DFT results

niobium selenide (Nb2Se3) (P3m1), ultrathin sheet, 1-layer; LDA (remark: doubtful: it includes the strain energy of another functional's geometry); ΔEf: -0.83 eV per atom
V-Ir-Zn compound V2Ir3Zn (P4/mmm); r2SCAN+SOC; ΔEf: -0.48 eV per atom